First-principles data

Formula; Symmetry; Theory; Result
barium titanium sulfide; No. 11; r2SCAN+rVV10; "electron density-of-states effective mass 2.3 m_e; N_c at 300 K 8.9e+19 per cm³; energy distance from the lowest conduction band to the next 0.54 eV; hole effective mass 0.78 m_e; m_h* (DOS) 1.5 m_e; effective valence band density of states (300 K) 4.6e+19 per cm³"
WMnCeNaO₆; No. 160; r2SCAN+U; "in-plane (ab) hole effective mass 0.95 m_e; m_h* (∥ c) 0.96 m_e"
Ru₄TaHf₅; No. 123; r2SCAN; N(E_F) 0.39 per eV per atom
CoNi₂Te₃; No. 11; r2SCAN+rVV10; "ρλ along the worst axis 42.9 ×10⁻¹⁶ Ω m²; transport spin polarization P_t 54 %"
Ag₂Pd₄Ca; No. 139; r2SCAN; enthalpy of formation -0.29 eV per atom
BiSr₄PI₂; No. 10; r2SCAN+rVV10; "hole effective mass along b 0.29 m_e; effective hole mass 10° away from the [101] direction 3.6 m_e; effective hole mass 11° away from the [10−1] direction 18 m_e"
Zr4InGe7; I-4m2; r2SCAN; "Zr 4d PDOS at E_F (states/eV/Zr atom) 0.41; In 5s PDOS at E_F (states/eV/In atom) 0.009; In 5p PDOS at E_F (states/eV/In atom) 0.12; Ge 4s PDOS at E_F (states/eV/Ge atom) 0.020; Ge 4p PDOS at E_F (states/eV/Ge atom) 0.11"
Ga₃ZnV₄; No. 53; r2SCAN; magnetic moment 0.06 Bohr magnetons per atom
NbSnF₆; No. 12; r2SCAN shifted to the HSE06 gap; "static refractive index n(0) 1.60; electronic part of the relative permittivity (ε_el) 2.56; index of refraction n for 589 nm light 1.67; long-wavelength birefringence 0.027; Δn at 589 nm 0.065; direct absorption edge (α = 1 μm⁻¹) 2.27 eV"
BiCrTe2; R-3m; r2SCAN+rVV10; "Te 5s electron count per atom (filled states) 1.8; mean energy of the filled tellurium 5s states measured from the Fermi level -11.54 eV; Te 5p electron count per atom (filled states) 4.4; mean energy of the filled tellurium 5p states measured from the Fermi level -3.13 eV"
InZnYSe₃; No. 63; r2SCAN+rVV10 shifted to the HSE06 gap; "theoretical optical absorption onset relative to E_g 0.20 eV; direct absorption edge (α = 10 μm⁻¹) 3.10 eV; direct absorption coefficient at 589 nm 0.00 per μm; limiting efficiency of a 0.5-micrometre-thick solar cell based on the direct absorption spectrum 13.6 %"
Ag₅YS₄; No. 71; HSE06; theoretical energy band gap 1.10 eV